Simulation summary

## rhombohedral UY3Cs4Se8 (space group R-3m)
r2SCAN+rVV10 results
magnetic moment per atom: 0.2 μB per atom

## La$_{2}$AgSn$_{3}$ (space group Fmmm, orthorhombic), Mössbauer signal from 119Sn nuclei
DFT (r2SCAN) results
average Mössbauer isomer shift (IS) referenced to CaSnO$_{3}$ or SnO$_{2}$: 1.81 mm/s